DFT results

With PBE, we obtain for ScAlN2 (P3m1) (on the lattice of GaAlN2) a calculated Eg^dir of 3.038 eV. With PET-OMAD-S (machine-learned potential), we obtain for C4Nb2TaW (R3m) a cell volume per atom of 10.8 A^3/atom. Calculations on gallium(III) nitride (under uniaxial strain of +2% in the [0001] direction) with HSE06@PBE yield a calculated Eg^dir of 3.005 eV. Experiment gives unstrained GaN (wurtzite, P63mc) a band gap of 3.4 eV (at Γ). With SevenNet-0 (machine-learned potential), we obtain for CIn2O (P3m1) a minimum optical phonon frequency ω_min at the Γ point (imaginary modes negative) of 76.63 cm^-1. With PBE, we obtain for germanium-III (+2.4% [110] uniaxial strain, lateral dimensions fixed) (remark: doubtful: the k-points may have missed a band edge, or a crossing of bands) a calculated Eg^dir of 0.216 eV. With LDA, we obtain for tetradymite-type Sb2SeTe2 (R-3m) (+3% [11-20] uniaxial strain, lateral dimensions fixed) a minimum optical phonon frequency ω_min at the Γ point (imaginary modes negative) of 46.70 cm^-1. Calculations on Ga2InO6Sc (R3) (-2% biaxial strain parallel to (0001)) with PBEsol yield an E_strained − E_unstrained of 10.76 meV/atom and a mean in-plane stress (negative in compression) of -8.064 GPa. Calculations on HfO6Sr2Ti (Amm2) (+0.75% biaxial strain parallel to (001)) with r2SCAN yield an electron effective mass of 1.97 m_0. With rev-vdW-DF2, we obtain for C (R-3m) (-1% biaxial strain in the (0001) plane) an a-axis lattice constant of 2.444 Å, a lattice parameter c of 20.24 Å, a crystallographic density Dx of 2.287 g cm⁻³, a mean nearest-neighbour (NN) spacing of 1.411 Å, a minimum first-shell distance around C of 1.411 Å and a largest C–ligand distance in the first coordination shell of 1.411 Å. Experimentally, unstrained C (pyrolytic carbon) has a density of 2.21 g/cm³. Calculations on Fe2Mn (P-3m1) with MEAM (force field) (remark: not the ground state; without LO-TO splitting) yield a highest-frequency Γ mode without LO–TO splitting of 225 cm^-1. With MACE-MPA-0 (machine-learned potential), we obtain for Co2RuSi (Fm-3m) a cell volume per atom of 11.9 A^3/atom. With r2SCAN+D3(BJ), we obtain for LaMg2 (P63/mmc) (remark: doubtful: it includes the strain energy of another functional's geometry) a heat of formation of -0.13 eV per atom. With PBE, we obtain for Al2W (I4/mmm) a calculated bandgap energy of 0.00 eV. With PBE, we obtain for Ba4Cu2O3Se3 (Cm) a heat of formation of -1.57 eV per atom. Calculations on gold dioxide (P42/mnm) with rVV10 yield a heat of formation of -0.02 eV per atom. With r2SCAN+SOC, we obtain for Ga2Sn2Te5 (P-3m1) (in the unit cell of Ge2Ga2Te5) (remark: doubtful) a density of states at the Fermi energy of 0.445 states/eV per atom.